Relaxed structures from a DFT study of a Si vacancy near the interface of SiO2 on 4H-SiC(11-20)

They can include metastable forms and reference structures, such as a clean host or a free molecule. Learned potentials proposed many of the starting structures, and made any amorphous part.

A periodic cell (C160H8O114Si211, charge -2, net moment 2 μB), relaxed in HSE06:
493
Lattice="10.6618 10.0772 0 -10.6618 10.0772 0 0.455 0.5969 26.1351" pbc="T T T"
C -2.558 12.19 0.541
C 8.104 12.19 0.543
C -4.246 9.518 0.623
C 6.415 9.518 0.623
Si -7.862 10.225 0.634
Si 2.8 10.226 0.636
C -7.833 12.15 0.591
C 2.826 12.15 0.597
Si 4.571 5.186 0.739
C -6.112 7.073 0.669
C 4.549 7.074 0.668
Si -4.319 7.618 0.679
Si 6.342 7.618 0.679
Si -2.545 10.285 0.734
Si 8.117 10.284 0.734
Si 4.572 15.262 0.74
Si 1.025 2.633 0.779
C 0.935 4.529 0.791
C -4.325 4.594 0.838
Si -0.739 5.35 0.806
C -0.612 7.219 0.753
C -9.584 9.511 0.758
C 1.078 9.512 0.761
Si 1.023 12.71 0.781
Si -4.331 12.802 0.786
Si 6.33 12.801 0.787
C 0.935 14.606 0.791
C -4.326 14.672 0.835
Si -0.74 15.427 0.802
C -0.612 17.297 0.751
Si 1.174 7.668 0.906
Si 1.174 17.745 0.904
Si 0.127 0.167 2.235
Si -1.641 2.725 2.152
C -3.39 7.105 2.232
C 7.271 7.105 2.231
Si -1.615 7.769 2.248
C -6.989 9.613 2.202
C 3.673 9.613 2.203
C -1.647 9.655 2.24
C 9.015 9.656 2.24
Si -5.214 10.222 2.172
Si 0.126 10.246 2.236
Si 5.448 10.222 2.173
Si -6.964 12.741 2.195
Si 3.696 12.741 2.198
Si -1.642 12.804 2.152
Si -1.614 17.846 2.247
C 0.12 2.052 2.267
C 3.684 4.548 2.251
C -1.634 4.617 2.282
Si -3.411 5.222 2.327
Si 1.912 5.158 2.302
Si -6.943 7.709 2.261
Si 3.72 7.709 2.261
C -5.201 12.11 2.266
C 0.119 12.129 2.268
C 5.46 12.11 2.268
C 3.684 14.625 2.252
C -1.635 14.695 2.275
Si 1.911 15.235 2.302
Si -3.411 15.299 2.325
C 1.984 7.028 2.383
C 1.985 17.106 2.381
C -4.306 9.613 3.729
C 6.356 9.613 3.73
C -7.87 12.133 3.743
C 2.792 12.133 3.745
C -2.53 12.162 3.724
C 8.132 12.162 3.726
Si 1.012 2.676 3.803
C -4.313 4.569 3.822
C 1.016 4.558 3.825
Si -0.75 5.21 3.819
Si 4.578 5.196 3.793
C -6.048 7.096 3.78
C -0.745 7.112 3.789
C 4.614 7.096 3.78
Si -4.282 7.73 3.776
Si 1.037 7.717 3.835
Si 6.381 7.728 3.777
C -9.634 9.606 3.769
C 1.027 9.606 3.769
Si -7.862 10.241 3.757
Si 2.8 10.241 3.758
Si -2.535 10.271 3.77
Si 8.127 10.269 3.771
Si -4.312 12.756 3.793
Si 1.011 12.755 3.805
Si 6.35 12.755 3.794
C -4.314 14.646 3.82
C 1.017 14.636 3.824
Si -0.751 15.288 3.813
Si 4.578 15.274 3.794
C -0.745 17.19 3.787
Si 1.036 17.793 3.834
Si 0.132 0.164 5.317
C 0.126 2.055 5.327
Si -1.646 2.69 5.3
C -1.645 4.577 5.334
C 3.686 4.57 5.319
Si -3.42 5.205 5.345
Si 1.914 5.2 5.347
C -3.407 7.101 5.312
C 7.255 7.101 5.313
Si -6.962 7.721 5.316
Si -1.637 7.732 5.324
Si 3.701 7.721 5.317
C -6.973 9.61 5.294
C -1.649 9.622 5.302
C 3.688 9.61 5.294
C 9.013 9.623 5.302
Si -5.198 10.243 5.293
Si 0.132 10.245 5.317
Si 5.464 10.24 5.293
C -5.2 12.134 5.317
C 0.127 12.134 5.328
C 5.462 12.134 5.318
Si -6.977 12.758 5.299
Si -1.647 12.77 5.301
Si 3.683 12.758 5.301
C 3.688 14.648 5.32
C -1.643 14.656 5.321
Si -3.418 15.281 5.346
Si 1.913 15.277 5.349
Si -1.636 17.807 5.326
C 1.924 7.096 5.351
C 1.924 17.173 5.351
C -6.075 7.098 6.842
C 4.587 7.098 6.842
Si -4.302 7.726 6.849
C -9.642 9.613 6.85
C -4.31 9.613 6.83
C 1.02 9.614 6.849
C 6.351 9.613 6.831
Si -7.865 10.242 6.842
Si 2.797 10.244 6.842
Si 8.127 10.245 6.848
Si -2.535 10.252 6.847
C -7.869 12.136 6.831
C -2.537 12.141 6.834
C 2.793 12.137 6.832
C 8.124 12.141 6.836
C -0.745 17.182 6.85
Si 1.017 2.683 6.868
C -4.309 4.573 6.867
C 1.019 4.571 6.87
Si -0.751 5.207 6.866
Si 4.581 5.202 6.861
C -0.746 7.102 6.851
Si 1.03 7.727 6.875
Si 6.363 7.722 6.854
Si -4.312 12.763 6.862
Si 1.014 12.764 6.873
Si 6.348 12.761 6.861
C -4.31 14.651 6.865
C 1.024 14.651 6.869
Si -0.754 15.282 6.862
Si 4.578 15.28 6.861
Si 1.028 17.8 6.877
C 0.125 2.062 8.402
Si -1.649 2.686 8.387
C -1.64 4.576 8.388
C 3.679 4.573 8.382
Si -3.414 5.207 8.399
Si 1.913 5.205 8.404
C -3.409 7.101 8.377
C 1.919 7.102 8.396
C 7.252 7.1 8.379
Si -6.969 7.722 8.38
Si -1.636 7.73 8.388
Si 3.696 7.723 8.38
C -6.978 9.611 8.373
C -1.647 9.613 8.374
C 3.684 9.612 8.372
C 9.013 9.615 8.377
Si -5.202 10.247 8.38
Si 5.46 10.242 8.381
Si 0.126 10.254 8.394
C -5.207 12.138 8.389
C 0.125 12.143 8.404
C 5.457 12.138 8.39
Si -6.98 12.762 8.377
Si -1.654 12.777 8.397
Si 3.678 12.762 8.38
C -1.633 14.659 8.362
C 3.689 14.65 8.387
Si -3.409 15.275 8.411
Si 1.907 15.281 8.415
C 1.921 17.178 8.398
Si -1.634 17.796 8.398
Si 0.126 20.321 8.396
C -4.298 4.575 9.928
C 1.027 4.575 9.938
Si -0.745 5.209 9.921
Si 4.585 5.2 9.922
C -6.067 7.095 9.894
C -0.738 7.103 9.914
C 4.59 7.096 9.893
Si -4.297 7.728 9.913
Si 1.032 7.734 9.931
Si 6.371 7.717 9.923
C -9.649 9.619 9.928
C -4.318 9.611 9.911
C 1.012 9.623 9.926
C 6.345 9.614 9.912
Si -7.873 10.24 9.918
Si 2.789 10.245 9.917
Si 8.123 10.239 9.922
Si -2.542 10.254 9.913
C -7.876 12.134 9.898
C -2.547 12.124 9.914
C 2.785 12.135 9.899
C 8.118 12.14 9.917
Si -4.309 12.773 9.938
Si 6.343 12.762 9.938
C -4.327 14.656 9.925
C 1.027 14.655 9.941
Si 4.586 15.279 9.925
C -0.738 17.176 9.913
Si 1.022 17.799 9.937
Si 1.014 2.686 9.951
Si 1.005 12.776 9.961
Si -0.774 15.267 9.967
C -1.688 14.63 11.348
C -1.628 4.576 11.446
C -3.378 7.105 11.434
C 7.275 7.099 11.437
Si -6.958 7.712 11.425
Si 3.708 7.712 11.425
C -6.981 9.603 11.448
C -1.655 9.624 11.442
C 3.678 9.602 11.445
C 9.004 9.614 11.446
Si -5.217 10.259 11.449
Si -6.986 12.761 11.429
Si 3.664 12.761 11.434
C 0.109 2.076 11.505
Si -1.66 2.686 11.458
C 3.692 4.564 11.453
Si -3.404 5.208 11.461
Si 1.933 5.21 11.472
C 1.93 7.105 11.452
Si -1.611 7.745 11.452
Si 5.443 10.248 11.452
Si 0.115 10.278 11.47
C -5.216 12.146 11.473
C 5.444 12.143 11.473
C 0.109 12.167 11.507
Si -1.66 12.84 11.464
C 3.706 14.643 11.45
Si -3.357 15.265 11.47
Si 1.914 15.295 11.476
C 1.935 17.184 11.454
Si -1.609 17.768 11.467
Si 0.115 20.323 11.476
C -6.004 7.039 12.892
C 4.649 7.038 12.892
Si -4.275 7.75 12.943
C -7.927 12.114 12.902
C 2.737 12.109 12.906
C -4.279 4.571 13.012
C 1.076 4.622 13.037
Si -0.71 5.234 12.956
Si 4.612 5.158 12.995
C -0.706 7.115 12.989
Si 6.396 7.728 12.952
Si 1.072 7.754 13
C -4.352 9.636 12.977
C 0.997 9.625 12.997
C 6.303 9.628 12.979
Si -7.893 10.235 12.983
Si 2.763 10.238 12.978
Si 8.087 10.213 12.985
Si -2.573 10.257 12.975
C -2.57 12.136 12.992
C 8.084 12.121 12.986
Si -4.313 12.783 13.031
Si 6.33 12.761 13.03
C -4.287 14.653 13.017
Si 4.598 15.237 13.002
C -0.7 17.356 13.023
Si 1.083 17.801 13.017
C 1.008 19.7 13.006
Si 1.018 2.722 13.054
Si 0.998 12.817 13.065
C 1.305 14.647 13.08
Si -1.683 2.732 14.426
Si -6.792 7.692 14.389
Si 3.856 7.689 14.382
C -1.674 9.563 14.447
Si -7.089 12.68 14.421
Si 3.571 12.684 14.423
Si -1.682 12.884 14.44
C -1.622 4.614 14.462
Si -3.37 5.307 14.485
C -3.395 7.167 14.489
C 2.071 7.215 14.519
C 7.255 7.17 14.503
Si -1.638 7.715 14.508
C -6.934 9.535 14.478
C 3.71 9.53 14.471
C 8.978 9.564 14.48
Si 0.028 10.242 14.495
Si 10.689 10.213 14.501
Si -3.329 15.367 14.502
C 2.099 17.297 14.536
Si -1.642 17.756 14.55
C 0.06 2.04 14.582
C 3.707 4.503 14.57
Si 1.992 5.333 14.578
Si -5.208 10.24 14.563
Si 5.443 10.22 14.565
C -5.303 12.135 14.552
C 0.065 12.129 14.579
C 5.36 12.119 14.559
C 3.76 14.584 14.6
C -1.683 14.682 14.572
Si 2.008 15.416 14.625
H -2.161 9.954 15.348
H 8.485 9.966 15.372
H -7.783 12.166 15.618
H 2.89 12.177 15.63
O -5.889 7.28 15.727
O 4.731 7.292 15.734
O 0.961 5.07 15.81
O -0.964 6.93 15.834
O -7.592 9.495 15.785
O -4.454 9.481 15.819
O 0.548 9.469 15.844
O 3.044 9.498 15.774
O 6.183 9.47 15.827
O -5.179 12.801 15.841
O -4.301 15.176 15.844
O 0.97 15.168 15.831
O -4.202 5.011 15.86
Si -0.643 5.325 15.889
Si 1.777 8.425 15.935
O 5.508 12.764 15.855
Si -0.665 15.381 15.867
O -0.955 17.017 15.878
Si 1.794 18.502 15.942
O 0.575 19.562 15.857
O 0.337 2.443 15.971
Si -4.359 7.84 15.953
Si 6.282 7.817 15.952
O -2.15 12.354 15.975
O 8.458 12.433 15.955
O 0.379 12.517 15.959
Si 5.021 14.349 15.976
Si -5.686 14.384 15.961
Si -0.97 2.826 16.919
Si -0.932 12.9 16.916
O -1.052 4.442 17.201
O -0.97 14.501 17.247
O 1.663 7.645 17.341
O 4.323 4.586 17.41
O -3.725 7.517 17.423
O 6.903 7.516 17.434
O 4.392 14.665 17.423
O 1.692 17.731 17.35
O -0.974 2.099 18.33
O -0.908 12.147 18.328
Si 1.718 7.813 18.936
Si -3.504 8.135 18.91
Si 7.14 8.14 18.908
Si 1.721 17.886 18.943
O -2.065 8.886 18.991
O 8.585 8.886 18.988
Si -6.126 14.358 18.964
Si 4.556 14.351 18.981
O 3.293 8.04 19.238
O -4.816 9.056 19.165
O 5.84 9.079 19.171
O -7.369 8.043 19.265
O -6.645 12.885 19.296
O 4.042 12.874 19.299
O 0.618 8.931 19.356
O -4.569 14.43 19.362
O 6.11 14.428 19.393
O 0.611 18.999 19.354
O -6.956 10.438 19.645
O 3.675 10.431 19.643
O 1.381 6.491 19.823
O 1.386 16.566 19.831
Si -1.343 2.134 19.893
O 3.711 5.31 19.873
Si -6.262 9.031 19.875
Si 4.389 9.032 19.867
Si -1.324 12.219 19.87
O 3.713 15.377 19.872
Si -0.834 9.238 20.002
Si -0.842 19.299 19.997
O -3.466 7.086 20.134
O 7.173 7.103 20.143
O -2.876 12.578 20.088
O 7.771 12.558 20.142
O 1.724 2.018 20.269
Si -7.35 11.835 20.26
Si 3.311 11.835 20.259
O 1.729 12.115 20.267
O 9.681 10.758 20.443
O -0.989 10.767 20.457
Si -3.779 13.792 20.619
O -0.491 3.215 20.732
O -0.492 13.297 20.74
Si 6.882 13.79 20.66
Si 2.448 5.721 20.776
Si 2.453 15.797 20.78
Si 0.99 3.002 21.314
O -2.917 4.884 21.341
Si 0.988 13.089 21.317
O -2.933 14.965 21.319
O 1.724 4.432 21.408
O -0.928 8.447 21.402
O -6.063 8.669 21.437
O 4.579 8.663 21.429
O 1.728 14.516 21.424
O -0.938 18.518 21.401
Si -3.482 6.37 21.58
Si -3.497 16.447 21.578
O -4.812 13.303 21.742
O -6.925 11.881 21.815
O 3.741 11.872 21.813
O 5.838 13.322 21.778
O 3.013 6.62 22.005
O 3.029 16.7 22.003
O -4.997 6.38 22.162
O 5.651 6.377 22.167
Si -6.252 7.378 22.389
Si 4.397 7.376 22.387
O -2.547 7.028 22.721
Si -5.639 12.302 22.673
Si 5.016 12.295 22.685
O -2.558 17.099 22.721
O 1.013 2.327 22.795
Si -1.668 8.374 22.824
O 1.018 12.406 22.796
Si -1.676 18.444 22.824
O -4.754 11.016 23.021
O 5.911 11.014 23.02
O -2.668 9.591 23.157
O 7.993 9.588 23.157
O -6.267 7.879 23.921
O 4.385 7.883 23.917
O -0.531 8.287 23.98
Si -3.462 10.748 23.952
Si 7.201 10.746 23.953
O -2.573 12.104 23.964
O 8.09 12.104 23.964
O -6.111 13.012 24.034
O -0.536 18.361 23.979
O -0.617 3.774 24.079
O 4.537 12.989 24.05
O -0.616 13.85 24.079
Si 0.864 3.141 24.18
Si 0.865 13.218 24.181
O 2.231 4.022 24.362
O 2.229 14.102 24.367
O -3.062 4.557 24.467
O -3.063 14.634 24.465
Si -2.01 3.304 24.782
Si -2.01 13.381 24.78
Si 3.648 3.666 25.136
Si 3.643 13.741 25.144
Si -6.703 8.341 25.393
Si 3.956 8.343 25.393
Si -0.361 8.976 25.425
O -4.176 10.473 25.407
O 6.485 10.474 25.408
Si -0.362 19.052 25.422
Si -2.891 5.787 25.537
O -3.214 7.405 25.487
O 7.446 7.406 25.486
O -6.791 9.978 25.497
O 3.869 9.979 25.498
O -1.514 10.107 25.548
O 9.147 10.107 25.547
Si -2.891 15.865 25.534
O 0.771 2.45 25.644
O 4.32 5.092 25.554
O 0.964 9.951 25.554
O 0.772 12.527 25.645
O 4.323 15.165 25.555
O 0.963 20.027 25.551
O -1.283 5.644 25.707
O 2.469 7.741 25.721
O -1.283 15.724 25.701
O 2.47 17.817 25.719
H -4.645 12.967 25.751
H 6.017 12.967 25.753
H 1.914 5.526 26.057
H 1.915 15.602 26.056

A periodic cell (C160H8O114Si211, charge -3, net moment 1 μB), relaxed in HSE06:
493
Lattice="10.6618 10.0772 0 -10.6618 10.0772 0 0.455 0.5969 26.1351" pbc="T T T"
C -2.558 12.19 0.542
C 8.104 12.189 0.543
C -4.246 9.518 0.624
C 6.416 9.518 0.625
Si -7.861 10.225 0.634
Si 2.8 10.226 0.638
C -7.832 12.15 0.59
C 2.826 12.15 0.598
Si 4.572 5.186 0.74
C -6.111 7.073 0.668
C 4.549 7.074 0.668
Si -4.319 7.618 0.68
Si 6.343 7.618 0.681
Si -2.545 10.285 0.735
Si 8.117 10.284 0.736
Si 4.572 15.262 0.741
Si 1.026 2.632 0.779
C 0.935 4.529 0.791
C -4.325 4.594 0.838
Si -0.739 5.35 0.807
C -0.612 7.219 0.753
C -9.584 9.511 0.758
C 1.078 9.512 0.762
Si 1.023 12.71 0.783
Si -4.331 12.802 0.787
Si 6.331 12.801 0.789
C 0.935 14.606 0.791
C -4.326 14.672 0.836
Si -0.74 15.427 0.805
C -0.612 17.296 0.751
Si 1.174 7.668 0.908
Si 1.174 17.744 0.905
Si 0.128 0.167 2.236
Si -1.641 2.725 2.154
C -3.39 7.105 2.231
C 7.272 7.105 2.231
Si -1.614 7.769 2.249
C -6.988 9.613 2.201
C 3.674 9.613 2.203
C -1.646 9.655 2.24
C 9.016 9.655 2.24
Si -5.213 10.222 2.174
Si 0.127 10.246 2.238
Si 5.449 10.221 2.176
Si -6.964 12.74 2.196
Si 3.696 12.741 2.201
Si -1.642 12.804 2.155
Si -1.614 17.845 2.249
C 0.12 2.051 2.266
C 3.684 4.548 2.25
C -1.634 4.617 2.281
Si -3.411 5.222 2.328
Si 1.912 5.157 2.303
Si -6.942 7.709 2.262
Si 3.72 7.709 2.263
C -5.201 12.11 2.266
C 0.119 12.129 2.269
C 5.46 12.11 2.267
C 3.684 14.625 2.251
C -1.634 14.695 2.276
Si 1.911 15.235 2.304
Si -3.411 15.298 2.328
C 1.985 7.028 2.382
C 1.985 17.106 2.381
C -4.305 9.613 3.729
C 6.357 9.613 3.73
C -7.87 12.133 3.741
C 2.792 12.133 3.744
C -2.53 12.162 3.724
C 8.132 12.162 3.724
Si 1.012 2.676 3.804
C -4.313 4.569 3.82
C 1.016 4.558 3.823
Si -0.75 5.21 3.82
Si 4.579 5.195 3.795
C -6.048 7.096 3.779
C -0.744 7.112 3.788
C 4.614 7.096 3.779
Si -4.282 7.73 3.777
Si 1.037 7.717 3.837
Si 6.382 7.728 3.78
C -9.634 9.606 3.768
C 1.028 9.606 3.769
Si -7.862 10.24 3.759
Si 2.8 10.241 3.761
Si -2.535 10.271 3.772
Si 8.127 10.268 3.773
Si -4.311 12.756 3.795
Si 1.011 12.755 3.808
Si 6.35 12.755 3.795
C -4.313 14.646 3.82
C 1.018 14.636 3.824
Si -0.751 15.287 3.817
Si 4.577 15.273 3.795
C -0.744 17.189 3.787
Si 1.037 17.792 3.837
Si 0.132 0.163 5.319
C 0.126 2.054 5.325
Si -1.646 2.689 5.301
C -1.645 4.577 5.332
C 3.687 4.57 5.318
Si -3.42 5.205 5.346
Si 1.915 5.2 5.348
C -3.406 7.101 5.311
C 7.256 7.101 5.313
Si -6.962 7.72 5.318
Si -1.637 7.733 5.326
Si 3.702 7.721 5.319
C -6.973 9.61 5.292
C -1.648 9.623 5.301
C 3.689 9.61 5.293
C 9.013 9.622 5.301
Si -5.198 10.242 5.295
Si 0.132 10.245 5.32
Si 5.464 10.24 5.296
C -5.2 12.134 5.316
C 0.127 12.134 5.327
C 5.462 12.133 5.317
Si -6.977 12.757 5.3
Si -1.647 12.771 5.305
Si 3.682 12.758 5.304
C 3.688 14.648 5.318
C -1.642 14.656 5.322
Si -1.635 17.806 5.33
C 1.925 7.096 5.351
Si -3.417 15.28 5.35
Si 1.913 15.276 5.354
C 1.925 17.173 5.35
C -6.074 7.098 6.84
C -0.745 7.102 6.849
C 4.587 7.098 6.841
C -9.641 9.612 6.849
C -4.31 9.613 6.829
C 1.02 9.615 6.848
C 6.351 9.612 6.83
Si -7.865 10.241 6.845
Si 2.797 10.245 6.845
Si -2.534 10.253 6.85
C -7.87 12.135 6.829
C -2.537 12.142 6.834
C 2.793 12.138 6.831
C 8.124 12.14 6.834
C -0.745 17.181 6.85
Si 1.017 2.682 6.869
C -4.308 4.573 6.864
C 1.019 4.571 6.866
Si -0.75 5.207 6.865
Si 4.58 5.201 6.863
Si -4.302 7.726 6.851
Si 1.03 7.728 6.876
Si 6.364 7.721 6.858
Si 8.127 10.244 6.851
Si -4.312 12.763 6.865
Si 1.013 12.765 6.878
Si 6.347 12.761 6.863
C -4.31 14.651 6.866
C 1.025 14.651 6.871
Si -0.754 15.281 6.869
Si 4.577 15.28 6.864
Si 1.029 17.797 6.882
C 0.125 2.061 8.4
Si -1.649 2.686 8.388
C -1.637 4.575 8.383
C 3.674 4.572 8.379
Si -3.41 5.207 8.398
Si 1.911 5.206 8.404
C -3.406 7.101 8.373
C 1.918 7.102 8.395
C 7.252 7.099 8.379
Si -6.969 7.719 8.383
Si -1.635 7.731 8.389
Si 3.695 7.724 8.382
C -6.978 9.61 8.372
C -1.645 9.613 8.372
C 3.683 9.612 8.371
C 9.013 9.613 8.376
Si -5.202 10.246 8.383
Si 5.459 10.243 8.383
Si 0.127 10.257 8.398
C -5.208 12.137 8.387
C 0.125 12.144 8.404
C 5.457 12.139 8.388
Si -6.981 12.761 8.378
Si -1.653 12.779 8.403
Si 3.677 12.764 8.385
C -1.633 14.659 8.365
C 3.691 14.651 8.384
Si -3.409 15.274 8.418
Si 1.906 15.278 8.43
C 1.922 17.177 8.398
Si -1.632 17.793 8.403
Si 0.127 20.318 8.399
C -4.288 4.575 9.92
C 1.025 4.574 9.935
Si -0.745 5.209 9.92
Si 4.579 5.199 9.921
C -6.062 7.095 9.89
C -0.738 7.103 9.912
C 4.586 7.096 9.892
Si -4.296 7.728 9.913
Si 1.031 7.738 9.933
Si 6.369 7.716 9.925
C -9.649 9.616 9.926
C -4.316 9.611 9.91
C 1.011 9.626 9.927
C 6.344 9.613 9.91
Si -7.874 10.237 9.92
Si 8.122 10.238 9.923
Si -2.541 10.257 9.915
Si 2.788 10.25 9.92
C -7.877 12.132 9.896
C -2.549 12.123 9.913
C 2.785 12.137 9.898
C 8.119 12.139 9.914
Si -4.309 12.775 9.94
Si 6.344 12.764 9.939
C -4.339 14.656 9.922
C 1.029 14.658 9.949
Si 4.593 15.276 9.926
C -0.737 17.174 9.914
Si 1.027 17.791 9.946
Si 1.013 2.684 9.952
Si 1.003 12.785 9.97
Si -0.773 15.263 9.986
C -1.716 14.628 11.343
C -1.628 4.576 11.443
C -3.377 7.105 11.432
C 7.269 7.098 11.437
Si -6.959 7.707 11.425
Si 3.705 7.714 11.425
C -6.978 9.602 11.445
C -1.654 9.627 11.44
C 3.677 9.602 11.443
C 9.002 9.612 11.444
Si -5.218 10.259 11.45
Si -6.987 12.759 11.429
Si 3.664 12.771 11.437
C 3.724 14.645 11.43
C 1.945 17.183 11.449
C 0.109 2.073 11.503
Si -1.66 2.684 11.457
C 3.685 4.563 11.45
Si -3.404 5.207 11.46
Si 1.929 5.211 11.471
C 1.927 7.105 11.45
Si -1.611 7.749 11.452
Si 0.116 10.295 11.475
Si 5.442 10.25 11.453
C -5.218 12.145 11.472
C 5.447 12.142 11.469
C 0.109 12.179 11.51
Si -1.661 12.847 11.472
Si -3.368 15.261 11.474
Si 1.911 15.278 11.528
Si -1.612 17.763 11.468
Si 0.116 20.316 11.478
C -6.003 7.036 12.889
C 4.643 7.037 12.892
Si -4.279 7.748 12.942
C -7.929 12.11 12.899
C 2.735 12.112 12.902
C -4.276 4.571 13.01
C 1.073 4.621 13.034
Si -0.712 5.234 12.953
Si 4.604 5.157 12.995
C -0.707 7.115 12.986
Si 6.392 7.725 12.954
Si 1.07 7.761 12.997
C -4.353 9.635 12.976
C 0.999 9.628 12.994
C 6.301 9.626 12.978
Si -7.895 10.227 12.982
Si 8.086 10.209 12.984
Si -2.574 10.26 12.974
Si 2.762 10.253 12.977
C -2.576 12.135 12.994
C 8.085 12.119 12.983
Si -4.315 12.783 13.033
Si 6.329 12.761 13.029
C -4.302 14.651 13.021
Si 4.589 15.228 12.999
C -0.702 17.364 13.017
Si 1.083 17.773 13.013
C 1.009 19.691 13.003
Si 1.017 2.719 13.052
Si 1.008 12.908 13.063
C 1.25 14.703 13.069
Si -1.683 2.729 14.422
Si -6.798 7.682 14.387
Si 3.851 7.693 14.38
C -1.669 9.567 14.443
Si -7.095 12.676 14.418
Si 3.569 12.696 14.414
Si -1.688 12.886 14.446
C -1.621 4.613 14.46
Si -3.371 5.306 14.482
C -3.393 7.168 14.487
C 2.065 7.217 14.517
C 7.247 7.167 14.503
Si -1.637 7.721 14.505
C -6.933 9.53 14.477
C 3.708 9.532 14.466
C 8.977 9.558 14.477
Si 10.69 10.203 14.495
Si 0.032 10.264 14.487
Si -3.343 15.359 14.516
C 2.099 17.292 14.532
Si -1.644 17.744 14.546
C 0.058 2.035 14.579
C 3.693 4.5 14.568
Si 1.986 5.335 14.574
Si -5.211 10.239 14.562
Si 5.44 10.223 14.563
C -5.308 12.134 14.552
C 0.071 12.147 14.566
C 5.362 12.119 14.559
C 3.772 14.587 14.609
C -1.725 14.669 14.595
Si 1.977 15.391 14.564
H -2.155 9.961 15.342
H 8.485 9.961 15.369
H -7.789 12.162 15.615
H 2.902 12.177 15.624
O -5.887 7.28 15.727
O 4.72 7.299 15.736
O 0.958 5.071 15.809
O -0.965 6.931 15.833
O -7.595 9.492 15.783
O -4.453 9.482 15.819
O 0.545 9.479 15.838
O 3.042 9.501 15.772
O 6.179 9.47 15.827
O -5.182 12.809 15.838
O 0.972 15.17 15.821
Si -0.662 15.368 15.85
O -4.189 5.01 15.866
Si -0.646 5.326 15.885
Si -4.36 7.84 15.947
Si 6.276 7.816 15.946
Si 1.771 8.435 15.927
O 5.526 12.761 15.853
O -4.339 15.203 15.853
O -0.957 17.01 15.873
Si 1.791 18.492 15.928
O 0.574 19.558 15.856
O 0.338 2.441 15.969
O -2.137 12.323 15.984
O 8.459 12.432 15.953
O 0.388 12.515 15.958
Si 5.029 14.346 15.967
Si -5.706 14.386 15.959
Si -0.97 2.827 16.913
Si -0.921 12.896 16.91
O -1.051 4.442 17.199
O -0.958 14.495 17.247
O 1.658 7.656 17.339
O 1.693 17.736 17.349
O 4.296 4.575 17.412
O -3.725 7.521 17.422
O 6.892 7.521 17.436
O 4.409 14.659 17.424
O -0.975 2.103 18.328
O -0.891 12.145 18.33
Si 1.716 7.817 18.931
Si -3.505 8.138 18.906
Si 7.135 8.146 18.904
Si 1.721 17.883 18.937
O -2.065 8.889 18.994
O 8.582 8.889 18.99
Si 4.563 14.347 18.977
Si -6.132 14.353 18.961
O 3.294 8.034 19.239
O -4.816 9.059 19.169
O 5.838 9.089 19.177
O -7.368 8.035 19.27
O -6.63 12.875 19.303
O 4.063 12.865 19.303
O 0.62 8.937 19.361
O -4.575 14.438 19.36
O 6.113 14.436 19.406
O 0.613 18.997 19.358
O 3.658 10.426 19.649
O -6.968 10.431 19.654
O 1.377 6.495 19.82
O 1.385 16.566 19.831
Si -1.344 2.134 19.888
O 3.701 5.297 19.878
Si -6.264 9.027 19.875
Si 4.385 9.033 19.866
Si -1.32 12.223 19.863
O 3.708 15.362 19.874
Si -0.835 9.244 20.002
Si -0.842 19.3 19.994
O -3.465 7.089 20.134
O 7.167 7.111 20.143
O -2.874 12.586 20.079
O 7.771 12.558 20.147
O 1.728 2.03 20.269
Si -7.349 11.833 20.263
Si 3.313 11.837 20.258
O 1.735 12.13 20.266
O 9.684 10.759 20.441
O -0.994 10.771 20.462
Si -3.78 13.796 20.61
O -0.494 3.214 20.732
O -0.495 13.298 20.746
Si 6.885 13.792 20.666
Si 2.441 5.724 20.774
Si 2.452 15.797 20.777
Si 0.986 3.008 21.314
O -2.912 4.885 21.346
Si 0.986 13.095 21.318
O -2.937 14.97 21.315
O 1.71 4.443 21.416
O -0.926 8.452 21.403
O -6.06 8.668 21.439
O 4.576 8.664 21.43
O 1.72 14.524 21.434
O -0.939 18.521 21.401
Si -3.48 6.372 21.578
Si -3.501 16.451 21.574
O -4.808 13.301 21.736
O -6.925 11.88 21.819
O 3.745 11.871 21.813
O 5.846 13.324 21.788
O 3.01 6.623 22.003
O 3.031 16.698 22
O -4.995 6.38 22.163
O 5.648 6.378 22.167
Si -6.25 7.376 22.388
Si 4.394 7.377 22.386
O -2.546 7.031 22.72
Si -5.636 12.305 22.672
Si 5.017 12.295 22.687
O -2.562 17.101 22.719
O 1.012 2.328 22.794
Si -1.667 8.377 22.824
O 1.02 12.407 22.797
Si -1.677 18.444 22.823
O -4.752 11.019 23.023
O 5.911 11.012 23.023
O -2.668 9.592 23.158
O 7.993 9.589 23.158
O -6.268 7.877 23.921
O 4.382 7.884 23.917
O -0.531 8.289 23.981
Si 7.202 10.747 23.955
Si -3.461 10.75 23.954
O -2.571 12.106 23.965
O 8.09 12.104 23.965
O -6.107 13.017 24.032
O -0.538 18.36 23.979
O -0.616 3.774 24.08
O 4.535 12.986 24.053
O -0.615 13.851 24.081
Si 0.865 3.142 24.179
Si 0.866 13.219 24.181
O 2.232 4.022 24.361
O 2.23 14.104 24.369
O -3.061 4.557 24.467
O -3.061 14.635 24.465
Si -2.009 3.303 24.784
Si -2.008 13.382 24.782
Si 3.649 3.667 25.136
Si 3.643 13.741 25.146
Si -6.703 8.34 25.394
Si 3.956 8.343 25.394
Si -0.361 8.976 25.426
O -4.176 10.474 25.408
O 6.486 10.474 25.409
Si -0.363 19.051 25.424
Si -2.891 5.787 25.538
O -3.214 7.405 25.487
O 7.447 7.406 25.486
O -6.792 9.977 25.496
O 3.869 9.979 25.499
O -1.514 10.108 25.549
O 9.146 10.107 25.548
Si -2.891 15.865 25.535
O 0.772 2.45 25.643
O 4.32 5.093 25.554
O 0.964 9.951 25.554
O 0.773 12.527 25.645
O 4.325 15.165 25.555
O 0.962 20.027 25.551
O -1.282 5.645 25.706
O 2.468 7.741 25.721
O -1.282 15.725 25.702
O 2.47 17.818 25.719
H -4.644 12.969 25.751
H 6.019 12.968 25.752
H 1.915 5.526 26.056
H 1.915 15.602 26.057
